DFT results

compound & symmetry & system & theory & result \\
\hline
CdHg5Te6 & C2, No. 5 & - & GLLB-SC & directionally averaged hole effective mass (harmonic mean) 0.629 m₀ \\
MgCdZnO3 & P3m1, No. 156 & - & DFT (PBEsol) & formation energy from the elements -1.70 eV per atom \\
Ba2TiSnO6 & Fm-3m & +1.2% biaxial strain in the (001) plane & DFT (PBEsol) & average volume per atom 13.5 Å³ per atom \\
lithium fluoride & - & biaxial ε_∥ = +0.5%, (001) plane & DFT (r2SCAN) & strain energy per atom -0.008 meV per atom; mean in-plane stress (negative in compression) 0.745 GPa \\